First-principles data

Task: estimate the r2SCAN+rVV10 result for CsCdAuO₂ (space group Cmme).
Answer: heat of formation -1.00 eV/atom

Task: estimate the r2SCAN+rVV10 result for NaFe₄S₄ (space group Cmmm).
Answer: heat of formation -0.61 eV/atom

Task: estimate the DFT (r2SCAN) result for TlB2F7 (space group P31).
Answer: heat of formation -2.89 eV/atom

Q: What does r2SCAN+U give for NaMn₂F₆ (space group C2)?
A: The heat of formation is -2.88 eV/atom.

Q: What does DFT (PBE) give for SmCrO₄ (samarium chromate(V)) (space group I4₁/amd)?
A: The heat of formation is -2.62 eV/atom.

Q: What does r2SCAN+rVV10 give for TaOF3 (space group P-4)?
A: The heat of formation is -3.39 eV/atom.

Task: estimate the DFT (r2SCAN) result for K2AgCuSe2 (space group P-4m2).
Answer: heat of formation -0.73 eV/atom

Task: estimate the DFT (PBE) result for MnRhGe (space group Pnma).
Answer: heat of formation -0.33 eV/atom

Task: estimate the DFT (r2SCAN) result for cadmium metagermanate ilmenite (space group R3̄).
Answer: heat of formation -1.63 eV/atom

Q: What does r2SCAN+U give for BaNiO₂ (space group Cmcm)?
A: The heat of formation is -2.01 eV/atom.

Task: estimate the DFT (r2SCAN) result for La₈Y₄Pd₂In₃ (space group I4/mmm).
Answer: heat of formation -0.41 eV/atom

Task: estimate the DFT (r2SCAN) result for ordered Mg₀.₇₅Zn₀.₂₅O (space group Pm3̄m).
Answer: heat of formation -2.62 eV/atom